Computed values

## tricarbonyl(2,3-dimethylbutadiene)ruthenium adsorbed on α-cristobalite SiO2(101) with 2.4 OSiMe3 and 2.4 OH per nm², coverage 0.61 per nm², intact
r2SCAN+rVV10 results
remark: distant slab atoms move, so it may depend on the cell's size; one of several forms of this termination
E_def(surface): 0.04 eV
adsorbate contribution to the deformation energy: 0.01 eV
adsorbate-slab interaction energy, excluding deformation energies: -0.66 eV
adsorption energy contribution from nonlocal vdW correlation: -0.46 eV

## Ta(OMe)5 adsorbed on hydroxylated α-Al2O3(0001), with 15.3 bridging OH per nm², coverage 0.73 per nm², intact
r2SCAN+rVV10 results
E_def(surface): 0.73 eV
adsorbate contribution to the deformation energy: 1.19 eV
adsorbate-slab interaction energy, excluding deformation energies: -3.75 eV
adsorption energy contribution from nonlocal vdW correlation: -0.73 eV

## SiH(NMe2)3 adsorbed on Si(100)-(2×1), with one OH and one H on each dimer, and every OH on the same side of the row, coverage 0.85 per nm², intact
r2SCAN+rVV10 results
E_def(surface): 0.22 eV
adsorbate contribution to the deformation energy: 0.20 eV
adsorbate-slab interaction energy, excluding deformation energies: -1.23 eV
adsorption energy contribution from nonlocal vdW correlation: -0.45 eV

## SiH(NMe2)3 adsorbed on hydroxylated monoclinic HfO2(-111), with 2.3 terminal OH, 2.3 bridging OH and 2.3 H2O per nm², coverage 0.76 per nm², intact
r2SCAN+rVV10 results
E_def(surface): 0.21 eV
adsorbate contribution to the deformation energy: 0.20 eV
adsorbate-slab interaction energy, excluding deformation energies: -1.39 eV
adsorption energy contribution from nonlocal vdW correlation: -0.61 eV